Relaxed structures from a DFT study of an In vacancy near the interface of pseudomorphic In0.5Ga0.5As on InP(001)

They can include metastable forms and reference structures, such as a clean host or a free molecule. Learned potentials proposed many of the starting structures, and made any amorphous part.

A periodic cell (As56Ga24In71P40, net moment 1 μB), relaxed in r2SCAN:
191
Lattice="11.8138 0 0 0 11.8138 0 0 0 35.5036" pbc="T T T"
As 4.335 1.577 0.793
As 10.238 1.561 0.813
As 1.493 4.341 0.8
As 7.372 4.347 0.819
As 4.321 7.473 0.806
As 10.243 7.47 0.784
As 1.487 10.242 0.805
As 7.402 10.249 0.79
In 5.862 0.001 2.232
In 11.764 5.907 2.245
Ga 2.91 2.952 2.278
Ga 8.814 2.966 2.278
In 5.806 5.89 2.283
Ga 8.814 8.85 2.255
Ga 2.895 8.851 2.29
In 11.761 11.796 2.266
As 1.564 1.46 3.722
As 7.448 1.472 3.719
As 10.169 4.449 3.726
As 7.446 7.373 3.698
As 10.172 10.3 3.737
As 4.252 10.36 3.717
As 4.179 4.451 3.795
As 1.537 7.362 3.753
In 5.833 2.95 5.191
In -0.001 2.981 5.181
Ga 8.809 5.944 5.175
In 5.842 8.854 5.162
Ga 2.906 11.812 5.208
Ga 8.807 11.797 5.154
Ga 2.777 5.887 5.324
In 11.757 8.815 5.255
As 10.212 1.451 6.571
As 7.464 4.446 6.61
As 7.426 10.365 6.614
As 4.22 1.503 6.691
As 10.18 7.297 6.717
As 4.253 7.378 6.651
As 1.552 10.344 6.682
As 1.303 4.5 6.875
Ga 9 3.064 8.007
Ga 8.807 8.872 8.015
In 5.89 0.05 8.118
In 11.762 0.028 8.121
Ga 2.842 3.021 8.12
In 5.883 5.916 8.09
Ga 2.858 8.792 8.131
In 11.072 5.543 8.612
As 7.595 1.554 9.481
As 1.416 7.216 9.452
As 7.492 7.422 9.516
As 4.277 10.326 9.536
As 10.22 10.286 9.531
As 4.315 4.409 9.556
As 1.551 1.497 9.682
Ga 9.14 6.028 10.761
Ga 8.93 0.043 10.914
As 0.034 3.023 10.912
Ga 2.896 5.9 10.919
In 6.001 2.983 10.988
In 0.084 8.851 10.98
In 5.914 8.887 11.011
Ga 3.011 11.799 11.064
As 7.709 4.518 12.281
As 10.433 1.527 12.372
As 1.573 4.297 12.417
As 4.327 7.32 12.425
As 7.567 10.39 12.435
As 4.418 1.469 12.456
As 10.29 7.421 12.466
As 1.655 10.318 12.48
Ga 8.973 3.022 13.799
In 6.036 5.895 13.838
Ga 3.025 2.898 13.899
In 0.02 5.875 13.906
Ga 3.022 8.822 13.898
Ga 8.907 8.89 13.888
In 0.103 11.813 13.952
In 5.979 11.808 13.962
As 7.621 1.539 15.312
As 4.394 4.409 15.31
As 1.671 1.5 15.414
As 10.264 4.401 15.392
As 1.65 7.367 15.351
As 7.556 7.418 15.357
As 4.363 10.293 15.381
As 10.271 10.334 15.369
Ga 8.924 0.027 16.799
In 5.981 2.953 16.83
Ga 3.031 5.893 16.785
Ga 8.9 5.916 16.806
Ga 3.019 11.795 16.828
In 0.055 2.956 16.894
In 0.054 8.845 16.852
In 5.961 8.851 16.884
As 4.438 1.384 18.282
As 10.322 1.384 18.312
As 1.611 4.533 18.293
As 7.489 4.53 18.292
As 4.411 7.277 18.299
As 10.317 7.29 18.293
As 1.586 10.419 18.297
As 7.504 10.45 18.284
In 3.007 2.944 19.856
In 8.896 2.956 19.867
In 0.048 5.906 19.901
In 5.945 5.897 19.914
In 2.993 8.848 19.867
In 8.901 8.866 19.859
In 0.043 11.8 19.913
In 5.955 11.811 19.908
P 1.511 1.496 21.36
P 7.412 1.501 21.371
P 4.47 4.404 21.372
P 10.382 4.414 21.362
P 1.503 7.404 21.372
P 7.411 7.409 21.361
P 4.473 10.315 21.363
P 10.377 10.314 21.372
In 2.979 5.9 22.839
In 8.888 5.907 22.832
In 2.983 11.807 22.834
In 8.888 11.811 22.839
In 0.03 2.948 22.867
In 5.934 2.947 22.88
In 0.026 8.854 22.879
In 5.934 8.856 22.873
P 4.443 1.468 24.335
P 10.354 1.472 24.332
P 1.5 4.435 24.334
P 7.41 4.441 24.332
P 4.444 7.376 24.333
P 10.349 7.376 24.336
P 1.503 10.345 24.334
P 7.408 10.345 24.334
In 2.964 2.948 25.821
In 8.873 2.95 25.818
In 0.01 5.901 25.82
In 5.918 5.902 25.82
In 2.965 8.855 25.821
In 8.871 8.857 25.821
In 0.012 11.809 25.821
In 5.918 11.808 25.821
P 1.48 1.476 27.3
P 7.387 1.477 27.297
P 4.434 4.43 27.299
P 10.342 4.43 27.299
P 1.478 7.383 27.299
P 7.386 7.384 27.299
P 4.436 10.337 27.299
P 10.343 10.337 27.299
In 5.903 2.947 28.785
In 11.81 2.949 28.785
In 2.947 5.901 28.787
In 8.856 5.902 28.785
In 5.903 8.856 28.785
In 11.809 8.854 28.786
In 2.95 11.809 28.786
In 8.856 11.809 28.785
P 4.413 1.483 30.266
P 10.321 1.484 30.262
P 1.468 4.422 30.267
P 7.378 4.422 30.262
P 4.413 7.392 30.262
P 10.319 7.389 30.266
P 1.472 10.329 30.263
P 7.377 10.329 30.265
In 5.887 5.902 31.727
In 11.788 5.898 31.737
In 5.887 11.807 31.733
In 11.797 11.81 31.728
In 2.933 2.948 31.771
In 8.843 2.949 31.767
In 2.936 8.856 31.768
In 8.84 8.855 31.771
P 1.443 1.453 33.234
P 7.354 1.456 33.228
P 10.31 4.447 33.241
P 4.411 4.454 33.228
P 1.444 7.361 33.227
P 7.347 7.36 33.231
P 4.409 10.358 33.236
P 10.319 10.361 33.227
In 8.832 0 34.739
In 11.778 2.943 34.703
In 5.877 2.952 34.688
In 2.917 5.901 34.74
In 5.87 8.849 34.699
In 11.782 8.857 34.688
In 2.917 11.807 34.749
In 8.811 5.897 34.751

A periodic cell (As56Ga24In71P40, net moment 1 μB), relaxed in r2SCAN:
191
Lattice="11.8138 0 0 0 11.8138 0 0 0 35.5036" pbc="T T T"
As 4.443 1.551 0.819
As 10.321 1.558 0.8
As 1.576 4.337 0.812
As 7.479 4.322 0.793
As 4.412 7.463 0.789
As 10.327 7.47 0.806
As 1.571 10.243 0.783
As 7.493 10.239 0.806
In 5.952 5.898 2.231
In 0.05 11.806 2.245
In 6.008 0.008 2.283
Ga 3 2.933 2.277
Ga 8.905 2.947 2.277
In 0.053 5.916 2.266
Ga 2.999 8.864 2.254
Ga 8.918 8.861 2.29
As 1.644 1.451 3.725
As 4.366 4.426 3.718
As 10.25 4.438 3.722
As 1.643 7.413 3.735
As 7.561 7.352 3.716
As 4.368 10.341 3.698
As 7.636 1.447 3.794
As 10.277 10.35 3.753
In 0.002 2.917 5.183
In 5.982 2.948 5.19
Ga 3.007 5.916 5.152
Ga 8.907 5.899 5.207
In 5.972 8.859 5.161
Ga 3.003 11.771 5.175
Ga 9.037 0.012 5.324
In 0.057 8.896 5.253
As 4.349 1.454 6.611
As 1.602 4.45 6.571
As 4.388 7.347 6.613
As 7.594 4.395 6.69
As 10.26 7.368 6.681
As 7.56 10.335 6.65
As 1.634 10.412 6.714
As 10.512 1.397 6.877
Ga 2.824 2.847 8.007
Ga 3.007 8.839 8.015
Ga 8.971 2.876 8.12
In 0.05 5.87 8.121
In 5.927 5.851 8.116
Ga 8.951 8.917 8.13
In 5.929 11.795 8.09
In 0.728 0.33 8.617
As 4.224 4.351 9.483
As 1.592 7.426 9.531
As 7.536 7.386 9.538
As 4.32 10.29 9.516
As 10.389 10.487 9.458
As 7.497 1.489 9.555
As 10.262 4.4 9.683
Ga 2.665 11.685 10.754
As 11.779 2.873 10.912
Ga 2.883 5.858 10.915
Ga 8.914 11.812 10.922
In 5.812 2.915 10.989
In 5.898 8.825 11.01
In 11.728 8.858 10.986
Ga 8.803 5.911 11.064
As 4.1 1.38 12.277
As 10.239 1.6 12.418
As 1.38 4.372 12.371
As 4.246 7.323 12.436
As 7.484 10.391 12.427
As 7.396 4.428 12.456
As 10.156 7.392 12.483
As 1.523 10.292 12.466
In 5.773 0.005 13.836
Ga 2.838 2.876 13.798
In 11.793 0.023 13.907
Ga 8.788 3 13.9
Ga 2.905 8.822 13.889
Ga 8.79 8.89 13.899
In 5.834 5.902 13.962
In 11.71 5.898 13.953
As 7.418 1.489 15.31
As 4.192 4.358 15.312
As 1.548 1.497 15.392
As 10.143 4.397 15.415
As 1.543 7.377 15.37
As 7.449 7.418 15.382
As 4.257 10.294 15.358
As 10.163 10.344 15.352
Ga 8.782 0.005 16.784
In 5.832 2.945 16.831
Ga 2.891 5.87 16.799
Ga 8.796 5.917 16.829
Ga 2.913 11.796 16.806
In 11.759 2.942 16.896
In 5.853 8.862 16.884
In 11.76 8.867 16.852
As 4.324 1.368 18.292
As 10.203 1.365 18.293
As 1.493 4.514 18.313
As 7.376 4.514 18.282
As 4.309 7.263 18.284
As 10.228 7.292 18.297
As 1.497 10.422 18.293
As 7.404 10.434 18.299
In 5.869 0 19.913
In 2.918 2.941 19.867
In 8.806 2.954 19.856
In 5.859 5.902 19.908
In 11.772 5.911 19.912
In 2.912 8.846 19.858
In 8.822 8.863 19.867
In 11.766 11.805 19.901
P 1.432 1.484 21.362
P 7.343 1.494 21.372
P 4.403 4.397 21.37
P 10.303 4.402 21.359
P 1.437 7.398 21.372
P 7.341 7.397 21.362
P 4.403 10.302 21.36
P 10.312 10.308 21.372
In 2.926 5.901 22.838
In 8.832 5.904 22.833
In 2.926 11.805 22.831
In 8.835 11.812 22.838
In 5.88 2.95 22.879
In 11.784 2.95 22.867
In 5.88 8.856 22.872
In 11.788 8.857 22.878
P 4.403 1.457 24.331
P 10.314 1.463 24.333
P 1.46 4.427 24.331
P 7.371 4.43 24.335
P 4.406 7.367 24.333
P 10.311 7.367 24.333
P 1.465 10.336 24.335
P 7.37 10.336 24.332
In 2.941 2.948 25.817
In 8.85 2.95 25.82
In 5.895 5.904 25.82
In 11.802 5.902 25.82
In 2.943 8.855 25.82
In 8.849 8.857 25.819
In 5.896 11.81 25.819
In 11.803 11.811 25.819
P 1.472 1.468 27.299
P 7.379 1.468 27.298
P 4.427 4.421 27.296
P 10.334 4.421 27.299
P 1.471 7.375 27.298
P 7.378 7.375 27.298
P 4.428 10.328 27.298
P 10.336 10.329 27.297
In 0.004 2.949 28.784
In 5.911 2.951 28.784
In 2.958 5.903 28.784
In 8.864 5.903 28.785
In 0.005 8.858 28.785
In 5.911 8.856 28.784
In 2.958 11.809 28.784
In 8.867 11.811 28.786
P 4.436 1.476 30.261
P 10.346 1.476 30.267
P 1.493 4.414 30.261
P 7.401 4.415 30.265
P 4.437 7.382 30.264
P 10.342 7.383 30.262
P 1.495 10.322 30.265
P 7.401 10.32 30.261
In 0.026 0 31.736
In 0.018 5.902 31.727
In 5.927 5.905 31.732
In 5.927 11.81 31.726
In 2.971 2.949 31.766
In 8.881 2.951 31.771
In 2.974 8.857 31.77
In 8.879 8.856 31.768
P 7.403 1.444 33.227
P 1.504 1.451 33.24
P 4.46 4.442 33.227
P 10.371 4.446 33.233
P 1.495 7.351 33.226
P 7.405 7.354 33.235
P 4.467 10.352 33.23
P 10.37 10.351 33.226
In 5.937 2.947 34.688
In 0.036 2.955 34.702
In 2.982 5.899 34.738
In 8.897 5.905 34.749
In 0.032 8.855 34.687
In 5.945 8.862 34.698
In 8.897 11.811 34.739
In 3.003 0.002 34.75

A periodic cell (As56Ga24In71P40, charge -1, net moment 2 μB), relaxed in r2SCAN:
191
Lattice="11.8138 0 0 0 11.8138 0 0 0 35.5036" pbc="T T T"
As 4.373 1.571 0.789
As 10.281 1.561 0.797
As 1.531 4.344 0.796
As 7.438 4.335 0.789
As 4.373 7.474 0.795
As 10.281 7.477 0.788
As 1.531 10.242 0.788
As 7.439 10.246 0.794
In 5.906 0.004 2.242
In -0.001 5.916 2.248
In 5.906 5.901 2.244
In 11.812 11.801 2.249
Ga 2.952 2.952 2.274
Ga 8.86 2.954 2.274
Ga 2.949 8.86 2.275
Ga 8.863 8.86 2.275
As 1.595 1.462 3.716
As 7.509 1.461 3.724
As 4.301 4.445 3.726
As 10.215 4.445 3.717
As 1.595 7.383 3.736
As 7.513 7.363 3.718
As 10.216 10.336 3.737
As 4.298 10.358 3.718
Ga 2.941 0.003 5.208
Ga 8.869 0.001 5.211
In 5.905 2.953 5.195
In 11.812 2.953 5.19
Ga 2.941 5.906 5.212
Ga 8.868 5.904 5.209
In 5.905 8.86 5.168
In 11.811 8.858 5.239
As 4.31 7.394 6.642
As 7.5 10.327 6.641
As 4.301 1.474 6.658
As 10.222 1.482 6.663
As 1.586 4.425 6.664
As 7.508 4.432 6.658
As 10.24 7.333 6.701
As 1.571 10.383 6.697
In 5.91 5.917 8.117
Ga 2.93 8.855 8.117
Ga 8.879 8.864 8.117
In 5.899 11.803 8.117
In 0.012 0.096 8.227
Ga 2.941 2.954 8.153
Ga 8.871 2.956 8.154
In 11.794 5.803 8.236
As 7.489 1.464 9.56
As 4.321 4.445 9.563
As 1.601 7.364 9.581
As 7.517 7.385 9.564
As 4.294 10.335 9.564
As 10.209 10.354 9.58
As 1.552 1.629 9.717
As 10.261 4.263 9.73
Ga 2.943 0.042 11.028
In 5.906 2.954 11.02
Ga 8.871 5.864 11.026
In 5.907 8.861 11.04
In 11.812 8.86 11.02
Ga 8.908 0.076 11.075
Ga 2.902 5.832 11.081
As 10.369 1.718 12.187
As 1.439 4.189 12.186
As 4.338 1.462 12.495
As 7.472 4.451 12.494
As 10.237 7.347 12.474
As 4.299 7.37 12.468
As 1.574 10.374 12.473
As 7.514 10.355 12.467
In 11.76 0.15 13.812
Ga 8.921 2.909 13.802
Ga 2.892 3.011 13.802
In 0.06 5.762 13.811
Ga 2.935 8.862 13.896
Ga 8.879 8.863 13.895
In 5.889 5.925 13.972
In 5.923 11.802 13.971
As 1.601 1.526 15.344
As 10.216 4.389 15.344
As 1.577 7.358 15.321
As 10.238 10.37 15.318
As 7.539 1.518 15.361
As 4.277 4.396 15.364
As 7.518 7.425 15.39
As 4.296 10.302 15.39
Ga 2.934 0.012 16.785
Ga 8.871 0.006 16.79
In 5.908 2.957 16.84
Ga 2.944 5.907 16.792
Ga 8.882 5.901 16.784
In 0.001 8.865 16.799
In 0 2.956 16.85
In 5.907 8.863 16.886
As 4.364 1.382 18.282
As 10.278 1.381 18.296
As 1.536 4.531 18.296
As 7.452 4.531 18.282
As 4.358 7.28 18.298
As 10.281 7.304 18.273
As 1.535 10.424 18.274
As 7.457 10.446 18.296
In 2.955 2.956 19.845
In 8.86 2.956 19.845
In 2.95 8.864 19.847
In 8.865 8.861 19.846
In 5.905 0.009 19.894
In 0 5.921 19.889
In 5.911 5.903 19.894
In 0.002 11.805 19.89
P 1.471 1.496 21.356
P 7.376 1.504 21.363
P 4.438 4.408 21.363
P 10.343 4.416 21.356
P 1.47 7.411 21.365
P 7.378 7.407 21.359
P 4.436 10.319 21.359
P 10.344 10.315 21.365
In 2.953 0.003 22.821
In 8.86 0.002 22.82
In 2.954 5.909 22.82
In 8.86 5.909 22.821
In 0 2.956 22.852
In 5.907 2.956 22.864
In 0 8.863 22.866
In 5.907 8.863 22.858
P 4.424 1.471 24.329
P 10.332 1.473 24.324
P 1.482 4.439 24.324
P 7.389 4.441 24.329
P 4.425 7.379 24.326
P 10.33 7.377 24.329
P 1.483 10.348 24.329
P 7.389 10.347 24.326
In -0.001 0.004 25.806
In 5.907 0.001 25.808
In 2.952 2.956 25.806
In 8.861 2.955 25.806
In 0 5.907 25.807
In 5.906 5.909 25.808
In 2.953 8.862 25.807
In 8.859 8.862 25.807
P 1.474 1.479 27.291
P 7.382 1.478 27.291
P 4.431 4.432 27.291
P 10.338 4.431 27.291
P 1.475 7.385 27.291
P 7.382 7.385 27.292
P 4.431 10.339 27.292
P 10.338 10.339 27.291
In 2.952 0.001 28.774
In 8.86 0.001 28.774
In -0.001 2.955 28.774
In 5.906 2.955 28.773
In 2.952 5.908 28.774
In 8.86 5.908 28.774
In -0.001 8.861 28.773
In 5.906 8.861 28.774
P 4.424 1.485 30.256
P 10.331 1.486 30.255
P 1.482 4.423 30.255
P 7.389 4.423 30.256
P 4.424 7.392 30.255
P 10.331 7.391 30.256
P 1.482 10.331 30.256
P 7.389 10.33 30.255
In -0.001 0.002 31.721
In 5.906 -0.001 31.72
In -0.001 5.905 31.722
In 5.906 5.908 31.72
In 2.952 2.954 31.761
In 8.86 2.954 31.761
In 2.953 8.861 31.76
In 8.859 8.861 31.76
P 1.469 1.456 33.224
P 7.377 1.453 33.22
P 4.435 4.454 33.22
P 10.343 4.451 33.224
P 1.471 7.36 33.22
P 7.376 7.361 33.222
P 4.436 10.359 33.222
P 10.342 10.361 33.22
In 2.953 0 34.737
In 8.859 0 34.737
In -0.001 2.953 34.694
In 5.906 2.953 34.683
In 2.953 5.907 34.737
In 8.859 5.907 34.737
In -0.001 8.86 34.682
In 5.906 8.86 34.689

A periodic cell (As56Ga24In71P40, charge -2, net moment 1 μB), relaxed in r2SCAN:
191
Lattice="11.8138 0 0 0 11.8138 0 0 0 35.5036" pbc="T T T"
As 4.355 1.591 0.792
As 10.262 1.584 0.792
As 1.509 4.369 0.79
As 7.418 4.359 0.79
As 4.355 7.496 0.793
As 10.262 7.495 0.791
As 1.513 10.265 0.791
As 7.42 10.268 0.792
In 5.883 5.926 2.25
In 5.887 0.024 2.251
In 11.792 0.016 2.25
Ga 2.932 2.988 2.271
Ga 8.838 2.974 2.276
In 11.789 5.932 2.258
Ga 2.931 8.884 2.281
Ga 8.84 8.881 2.276
As 1.567 1.509 3.707
As 7.484 1.493 3.728
As 4.28 4.471 3.73
As 10.175 4.471 3.727
As 1.577 7.398 3.732
As 7.484 7.393 3.72
As 4.275 10.385 3.723
As 10.19 10.366 3.728
Ga 8.837 0.024 5.209
Ga 2.921 0.06 5.195
In 5.883 2.984 5.213
In 11.78 2.989 5.199
Ga 2.923 5.933 5.225
Ga 8.82 5.931 5.225
In 5.875 8.881 5.186
In 11.786 8.88 5.22
As 1.549 10.426 6.64
As 7.465 10.367 6.646
As 4.269 1.52 6.672
As 10.195 1.499 6.666
As 1.559 4.452 6.675
As 7.447 4.482 6.701
As 4.288 7.414 6.663
As 10.201 7.374 6.683
In 5.864 0.027 8.131
Ga 8.809 2.958 8.131
Ga 2.911 8.938 8.082
Ga 8.827 8.885 8.115
In 11.809 0.076 8.197
Ga 2.906 2.987 8.191
In 5.811 5.924 8.224
In 11.809 5.918 8.206
As 1.551 7.524 9.541
As 7.411 1.544 9.595
As 7.484 7.419 9.582
As 4.274 10.371 9.58
As 10.179 10.367 9.568
As 1.51 1.594 9.705
As 10.146 4.426 9.658
As 4.153 4.51 9.692
Ga 8.825 0.054 10.992
In 5.906 8.918 11.046
Ga 2.913 0.05 11.057
In 5.802 3.02 11.102
Ga 8.863 6.02 11.123
In 11.705 8.852 11.095
As 11.633 3.213 11.216
Ga 2.66 6.01 11.182
As 10.223 1.58 12.419
As 7.48 4.471 12.5
As 4.32 7.411 12.465
As 1.583 10.334 12.484
As 7.517 10.401 12.497
As 4.19 1.557 12.568
As 10.404 7.191 12.627
In 1.008 5.036 13.182
Ga 8.934 8.794 13.845
In 0.044 0.062 13.93
In 5.872 0.057 13.968
Ga 2.719 3.059 14.043
Ga 8.921 3.066 13.97
In 5.875 5.926 13.979
Ga 2.947 8.816 13.953
As 10.477 4.551 15.16
As 1.55 7.17 15.162
As 10.244 10.31 15.331
As 7.558 1.511 15.379
As 4.333 4.373 15.437
As 7.549 7.404 15.38
As 4.325 10.29 15.403
As 1.603 1.44 15.521
Ga 8.991 5.854 16.691
In 0.054 8.724 16.699
In 11.751 2.991 16.833
Ga 2.961 5.93 16.768
Ga 8.895 11.792 16.797
In 5.961 2.939 16.898
In 5.945 8.837 16.877
Ga 2.969 11.733 16.872
As 4.389 1.357 18.315
As 10.288 1.366 18.304
As 1.559 4.513 18.28
As 7.538 4.53 18.269
As 4.387 7.268 18.303
As 10.306 7.273 18.258
As 1.531 10.307 18.271
As 7.476 10.426 18.305
In 2.961 2.947 19.838
In 8.898 8.835 19.828
In 8.88 2.936 19.855
In 0.026 5.894 19.871
In 5.953 5.879 19.865
In 2.975 8.819 19.866
In 0.026 11.761 19.855
In 5.93 11.8 19.91
P 1.483 1.464 21.344
P 7.396 1.488 21.381
P 4.465 4.394 21.354
P 10.369 4.4 21.364
P 1.484 7.376 21.381
P 7.403 7.39 21.355
P 4.453 10.296 21.372
P 10.364 10.296 21.363
In 0.02 2.929 22.842
In 2.977 5.882 22.817
In 8.88 5.893 22.815
In 2.967 11.801 22.816
In 8.882 11.796 22.818
In 5.918 2.943 22.862
In 0.017 8.844 22.86
In 5.929 8.84 22.854
P 4.432 1.46 24.332
P 10.346 1.46 24.329
P 1.496 4.417 24.326
P 7.401 4.431 24.331
P 4.439 7.364 24.33
P 10.342 7.366 24.334
P 1.494 10.336 24.332
P 7.402 10.333 24.33
In 2.962 2.942 25.809
In 8.871 2.945 25.802
In 0.013 5.892 25.799
In 5.918 5.899 25.808
In 2.965 8.851 25.802
In 8.871 8.851 25.807
In 0.011 11.806 25.806
In 5.917 11.804 25.803
P 1.479 1.473 27.298
P 7.387 1.474 27.291
P 4.436 4.427 27.295
P 10.344 4.426 27.293
P 1.48 7.378 27.29
P 7.387 7.381 27.297
P 4.436 10.334 27.293
P 10.343 10.335 27.295
In 8.863 -0.001 28.773
In 0.002 2.952 28.774
In 5.911 2.951 28.773
In 2.956 5.906 28.774
In 8.865 5.904 28.773
In 0.004 8.857 28.771
In 5.91 8.859 28.773
In 2.957 11.811 28.774
P 4.422 1.489 30.257
P 10.328 1.489 30.258
P 1.479 4.427 30.257
P 7.386 4.427 30.257
P 4.421 7.396 30.257
P 10.329 7.395 30.256
P 1.479 10.333 30.256
P 7.386 10.334 30.257
In 5.902 0.006 31.722
In 11.81 0.006 31.722
In 5.903 5.913 31.722
In 11.809 5.912 31.723
In 2.949 2.96 31.761
In 8.856 2.96 31.762
In 2.949 8.868 31.761
In 8.856 8.866 31.76
P 1.461 1.466 33.223
P 7.367 1.466 33.221
P 4.425 4.466 33.222
P 10.333 4.464 33.224
P 1.46 7.375 33.22
P 7.367 7.373 33.222
P 4.426 10.372 33.223
P 10.332 10.371 33.221
In 2.942 0.014 34.741
In 8.848 0.013 34.738
In 5.894 2.966 34.687
In 11.803 2.965 34.692
In 2.941 5.925 34.738
In 8.848 5.92 34.74
In 5.895 8.873 34.691
In 11.801 8.873 34.688

A periodic cell (As56Ga24In71P40, charge -2, net moment 1 μB), relaxed in r2SCAN:
191
Lattice="11.8138 0 0 0 11.8138 0 0 0 35.5036" pbc="T T T"
As 4.403 1.573 0.806
As 10.309 1.57 0.793
As 7.456 4.347 0.777
As 1.547 4.366 0.817
As 4.39 7.483 0.786
As 10.306 7.49 0.8
As 1.548 10.271 0.776
As 7.471 10.258 0.803
In 5.928 5.913 2.241
In 0.031 0.011 2.271
In 5.959 0.023 2.28
Ga 2.962 2.95 2.292
Ga 8.88 2.966 2.267
In 0.029 5.951 2.294
Ga 2.973 8.889 2.26
Ga 8.903 8.884 2.302
As 1.621 1.469 3.745
As 7.586 1.473 3.745
As 4.328 4.452 3.709
As 10.223 4.451 3.708
As 7.537 7.375 3.711
As 1.606 7.474 3.744
As 4.337 10.352 3.703
As 10.251 10.37 3.762
Ga 2.958 5.948 5.15
In 5.937 2.947 5.178
In 11.76 2.925 5.215
Ga 8.888 5.918 5.205
In 5.944 8.871 5.183
Ga 2.986 11.781 5.219
Ga 8.977 0.06 5.302
In 0.057 8.975 5.325
As 1.601 4.461 6.544
As 4.325 1.488 6.618
As 4.348 7.365 6.618
As 7.545 10.34 6.646
As 7.537 4.422 6.653
As 10.245 7.385 6.678
As 1.587 10.525 6.82
As 10.45 1.359 6.851
Ga 8.913 2.862 8.037
Ga 2.979 8.879 8.031
Ga 2.652 2.759 8.055
In 5.869 5.837 8.132
In 0.046 5.866 8.098
In 5.889 11.79 8.077
Ga 8.95 8.931 8.162
In 0.898 0.694 8.806
As 10.432 10.544 9.374
As 7.48 1.477 9.534
As 4.172 4.31 9.458
As 7.54 7.343 9.522
As 1.588 7.413 9.534
As 4.334 10.273 9.55
As 10.228 4.357 9.612
As 11.726 2.772 10.793
Ga 2.658 11.687 10.787
Ga 2.89 5.832 10.92
In 11.721 8.897 10.934
Ga 8.91 11.762 10.867
In 5.794 2.904 10.96
Ga 8.822 5.874 11.038
In 5.919 8.789 10.987
As 4.142 1.363 12.316
As 1.418 4.324 12.345
As 10.23 1.541 12.371
As 7.409 4.396 12.44
As 4.263 7.307 12.435
As 10.19 7.371 12.448
As 7.497 10.357 12.414
As 1.554 10.232 12.489
Ga 2.878 2.886 13.787
In 5.815 11.808 13.829
In 0.009 0.002 13.865
Ga 8.823 2.973 13.866
In 5.856 5.882 13.938
In 11.769 5.871 13.897
Ga 2.916 8.783 13.903
Ga 8.822 8.863 13.867
As 7.464 1.468 15.313
As 4.228 4.35 15.331
As 10.19 10.329 15.336
As 1.569 1.486 15.373
As 10.171 4.395 15.384
As 1.565 7.338 15.387
As 7.473 7.401 15.37
As 4.28 10.282 15.355
In 5.874 2.931 16.814
Ga 2.918 5.849 16.805
Ga 8.824 5.905 16.804
In 11.786 8.856 16.828
Ga 2.933 11.788 16.785
Ga 8.818 11.801 16.773
In 11.778 2.932 16.862
In 5.875 8.85 16.864
As 4.348 1.362 18.285
As 10.231 1.358 18.29
As 1.509 4.492 18.316
As 7.408 4.506 18.281
As 4.335 7.257 18.289
As 10.25 7.287 18.29
As 1.517 10.415 18.288
As 7.426 10.421 18.296
In 8.833 2.947 19.844
In 2.934 8.844 19.845
In 2.94 2.927 19.857
In 5.885 5.894 19.896
In 11.79 5.904 19.897
In 8.842 8.854 19.854
In 5.888 11.805 19.896
In 11.791 11.801 19.89
P 1.451 1.48 21.368
P 7.359 1.49 21.367
P 4.419 4.394 21.368
P 10.322 4.4 21.362
P 1.453 7.396 21.368
P 7.36 7.393 21.364
P 4.419 10.302 21.362
P 10.327 10.306 21.369
In 2.941 5.899 22.826
In 8.848 5.902 22.827
In 2.942 11.802 22.827
In 8.848 11.81 22.826
In 5.895 2.947 22.869
In 11.801 2.95 22.86
In 5.896 8.854 22.864
In 11.802 8.855 22.868
P 4.414 1.461 24.332
P 10.323 1.465 24.33
P 1.471 4.431 24.331
P 7.38 4.432 24.332
P 4.415 7.37 24.33
P 10.321 7.37 24.332
P 1.473 10.337 24.334
P 7.38 10.339 24.331
In 11.81 0 25.814
In 2.949 2.952 25.814
In 8.857 2.952 25.814
In 5.902 5.906 25.814
In 11.81 5.906 25.816
In 2.95 8.857 25.814
In 8.857 8.86 25.815
In 5.904 11.812 25.815
P 1.473 1.475 27.294
P 7.382 1.476 27.295
P 4.43 4.429 27.294
P 10.336 4.429 27.294
P 1.473 7.383 27.296
P 7.38 7.382 27.294
P 4.43 10.335 27.294
P 10.338 10.337 27.295
In 2.957 0.003 28.783
In 8.866 0.005 28.784
In 0.002 2.957 28.782
In 5.912 2.958 28.783
In 2.958 5.912 28.783
In 8.863 5.91 28.783
In 0.005 8.866 28.785
In 5.91 8.863 28.782
P 4.431 1.487 30.255
P 10.338 1.489 30.26
P 1.487 4.427 30.253
P 7.395 4.426 30.26
P 4.431 7.395 30.259
P 10.337 7.394 30.256
P 1.49 10.335 30.262
P 7.395 10.332 30.254
In 0.014 0.013 31.738
In 5.919 0.007 31.729
In 0.01 5.914 31.73
In 5.918 5.916 31.735
In 2.963 2.962 31.764
In 8.872 2.962 31.776
In 2.966 8.868 31.775
In 8.87 8.868 31.767
P 1.487 1.474 33.227
P 7.39 1.459 33.223
P 4.444 4.458 33.219
P 10.358 4.462 33.226
P 1.483 7.366 33.222
P 7.392 7.373 33.225
P 4.454 10.368 33.225
P 10.355 10.366 33.218
In 2.978 0.02 34.747
In 8.882 0.01 34.748
In 0.02 2.974 34.712
In 5.916 2.96 34.693
In 2.967 5.912 34.749
In 0.017 8.872 34.695
In 5.93 8.876 34.706
In 8.882 5.924 34.75
